Simulation summary

compound  symmetry  system  method  remark  electronic DOS in a window of about ±0.2 eV centered on the Fermi energy [states/eV per atom]
ThRh2B2C (100) surface  I4/mmm, no. 139  t_film = 3.8 Å  r2SCAN+SOC  doubtful  0.381
ScPd2Ga (11-20) surface  P6_3/mmc, no. 194  t_film = 10.6 Å  r2SCAN+D3(BJ)  -  0.566